[r²SCAN] a-InGaZnO4 obtained at a quenching rate of 270 K ps⁻¹, Zn atom (neighbours O at 1.92, 1.98 and 2.00 Å; H at 1.70 Å; nearest metal Zn at 2.82 Å; 1.7 Å from the defect) at interstitial H (charge -1; as H on metal; nearest metals Zn at 1.7 Å, In at 1.8 Å, Ga at 2.5 Å, Zn at 3.3 Å and Zn at 3.3 Å) (remark: such values missed their lab check; a learned potential made the glass; usually not the lowest form at this charge): quadrupole coupling C_Q of ⁶⁷Zn = 23.2 MHz, field-gradient asymmetry η = 0.70
[HSE06 on r2SCAN geometries] a-In-Zn-O (cation ratio In:Zn = 1:3), Zn atom (bonded to 4 O at 1.95 to 2.02 Å), defect-free, quenched sample 3 (remark: such values missed their lab check; a learned potential made the glass): quadrupole coupling C_Q of ⁶⁷Zn = -13.7 MHz